Calculated properties

Compound  Symmetry  Method  Result
La₄Ag₃Au  P4/mmm  DFT-r2SCAN  EFG Vzz (Au) -3.02 ×10²¹ V/m²; η of the EFG at Au 0.00; Au quadrupolar coupling constant CQ (absolute value) 40.0 MHz; highest NQR transition frequency for Au 20.0 MHz
Cu2Mn2O7  C2/c  DFT-r2SCAN  mean Cu spin moment together with the spin it induces in its surroundings 0.74 Bohr magnetons; mean Mn spin moment together with the spin it induces in its surroundings 1.57 Bohr magnetons